rhombohedral MgPtSc2O6 [R-3] by r2SCAN shifted to the HSE06 gap => real part of the refractive index at 589 nm with the electric field perpendicular to c 2.17, real part of the refractive index for E ∥ c at 589 nm 2.24
monoclinic KSr2AcS4 [P2/m] by r2SCAN+rVV10 shifted to the HSE06 gap => refractive index at 40° from [001] at a wavelength of 589 nm 2.17, n_b(589 nm) 2.19, refractive index n at 22° from [100] (λ = 589 nm) 2.23
monoclinic Tl3PrY2Te6 [C2/m] by r2SCAN+rVV10 shifted to the HSE06 gap => n_b(589 nm) 3.50, n (E ∥ a, λ = 589 nm) 3.50, RI (λ = 589 nm, ⊥ ab plane) 3.55
rhombohedral NaGeBr3 [R3c] by r2SCAN+rVV10 shifted to the HSE06 gap => real part of the refractive index at 589 nm with the electric field perpendicular to c 2.25, real part of the refractive index for E ∥ c at 589 nm 2.23
Tl2PbBe2F8 [R-3m] by r2SCAN+rVV10 shifted to the HSE06 gap => real part of the refractive index at 589 nm with the electric field perpendicular to c 1.80, real part of the refractive index for E ∥ c at 589 nm 1.77
orthorhombic CsAgO2 [Cmcm] by r2SCAN shifted to the HSE06 gap => n (E ∥ a, λ = 589 nm) 1.63, n_b(589 nm) 2.13, real part of the refractive index for E ∥ c at 589 nm 2.33
monoclinic AgBeCl3 [P2_1/c] by r2SCAN+rVV10 shifted to the HSE06 gap => refractive index at 6° from [001] at a wavelength of 589 nm 1.79, n_b(589 nm) 1.80, RI at 589 nm (almost normal to the bc plane) 1.82
monoclinic CdS6I2 [C2/m] by r2SCAN+rVV10 shifted to the HSE06 gap => n (λ = 589 nm, E nearly ⊥ ab) 2.28, refractive index n at 7° from [100] (λ = 589 nm) 2.51, n_b(589 nm) 2.63